We ran MS-B86bl on MoCu2Cl6 (R-3) and found that its calculated band gap is 0.0 eV.

When neutral antisite Mo on the Sn sublattice (Mo_Sn) (site 1 of 2) in Sn2MoNbS8 (Pmm2) (24-atom cell, from the pure elements) is calculated with rVV10, the formation energy is -1.1 eV.